Calculated properties

AgAsO2 (space group C2) by Boltzmann equation in r2SCAN => fraction of the phonon thermal conductivity carried by interband tunneling at room temperature (r2SCAN BTE) 16.83 %, κph anisotropy ratio (max/min, 300 K, r2SCAN-BTE) 1.15, lowest directional κL at room temperature (r2SCAN) 1.18 W/mK, average phonon linewidth-to-frequency ratio at room temperature from the Boltzmann transport equation with r2SCAN 7.12 %, r2SCAN BTE lattice thermal conductivity at room temperature, averaged over x, y and z 1.29 W/mK